Q: What does GGA-PBE give for a W-on-Ti substitution in orthorhombic titanium monosilicide [Cmmm] (sublattice concentration 1/16)?
A: The average DOS within approximately ±0.4 eV of the Fermi level is 0.609 states/eV per atom.

Q: What does GGA-PBEsol give for a Sn-on-Sb substitution (7-fold site) in Ir3Ge7-type trimolybdenum heptaantimonide (sublattice concentration 1/28)?
A: The substitutional energy is 0.50 eV.

Q: What does GGA-PBEsol give for orthorhombic ordered Zr₀.₅Ti₀.₅Si(010) surface [Pmn2₁] (slab thickness = 13.4 Å)?
A: The average nearest-neighbor distance is 2.502 Å, the distance between the top and bottom atomic planes of the slab is 11.86 Å and the closest atom–atom distance is 2.399 Å.

Task: estimate the GGA-PBE result for trigonal NiCu₂Al₃(101̄0) surface [P3̄m1] (slab thickness = 10.7 Å).
Answer: average DOS within approximately ±0.2 eV of the Fermi level 0.295 states/eV per atom